DFT results

orthorhombic SrMn3(PO4)3 (Imma), temperature: 600 K
functional: r2SCAN+U
lattice component of thermal conductivity (κ_l): 2.0 W/(m·K)
lattice thermal conductivity without isotope scattering: 2.1 W/(m·K)
κ_L at 100 nm grain size: 1.8 W/(m·K)
phonon thermal diffusivity D_ph: 0.70 mm²/s
volumetric heat capacity at constant volume: 2.91 MJ/(m³ K)
heat-capacity-weighted anharmonic linewidth (% of frequency): 4.0

tetragonal ZnGaAlS4 (zinc gallium aluminum sulfide) (I-4), temperature: 300 K
functional: r2SCAN
phononic part of the thermal conductivity for heat flow along the crystallographic a axis: 12 W/(m·K)
lattice thermal conductivity along the b axis: 12 W/(m·K)
lattice thermal conductivity along [001]: 16 W/(m·K)

beta-Ta (P42/mnm), at 600 K
functional: r2SCAN
remark: metallic, and in good metals electrons carry most of the heat; by r2SCAN, their part is 3.7 W/(m K) at 300 K; the lattice part leaves out scattering by electrons, so may be too high
phononic part of the thermal conductivity for heat flow along the crystallographic a axis: 3.4 W/(m·K)
lattice thermal conductivity along the b axis: 3.4 W/(m·K)
lattice thermal conductivity along [001]: 6.0 W/(m·K)

rhombohedral MnPt3O8 (manganese platinum oxide) (R-3m), temperature: 300 K
functional: r2SCAN+rVV10
lattice component of thermal conductivity (κ_l): 89 W/(m·K)
lattice thermal conductivity without isotope scattering: 90 W/(m·K)
κ_L at 100 nm grain size: 32 W/(m·K)
phonon thermal diffusivity D_ph: 35 mm²/s
volumetric heat capacity at constant volume: 2.53 MJ/(m³ K)
heat-capacity-weighted anharmonic linewidth (% of frequency): 0.25

monoclinic ZnMnF4 (zinc manganese fluoride) (P21/c), temperature: 300 K
functional: r2SCAN+U
lattice component of thermal conductivity (κ_l): 5.5 W/(m·K)
lattice thermal conductivity without isotope scattering: 5.5 W/(m·K)
κ_L at 100 nm grain size: 4.5 W/(m·K)
phonon thermal diffusivity D_ph: 1.9 mm²/s
volumetric heat capacity at constant volume: 2.94 MJ/(m³ K)
heat-capacity-weighted anharmonic linewidth (% of frequency): 3.7

orthorhombic K2SiP2 (Ibam), temperature: 600 K
functional: r2SCAN+rVV10
phononic part of the thermal conductivity for heat flow along the crystallographic a axis: 0.89 W/(m·K)
lattice thermal conductivity along the b axis: 0.80 W/(m·K)
lattice thermal conductivity along [001]: 2.4 W/(m·K)

tetragonal BaUP2S8 (P42/mbc), temperature: 600 K
functional: r2SCAN+rVV10
phononic part of the thermal conductivity for heat flow along the crystallographic a axis: 0.75 W/(m·K)
lattice thermal conductivity along the b axis: 0.75 W/(m·K)
lattice thermal conductivity along [001]: 1.1 W/(m·K)

Mg5VO6 (C2/m), at 300 K
functional: r2SCAN+U
lattice component of thermal conductivity (κ_l): 31 W/(m·K)
lattice thermal conductivity without isotope scattering: 32 W/(m·K)
κ_L at 100 nm grain size: 17 W/(m·K)
phonon thermal diffusivity D_ph: 9.4 mm²/s
volumetric heat capacity at constant volume: 3.27 MJ/(m³ K)
heat-capacity-weighted anharmonic linewidth (% of frequency): 0.68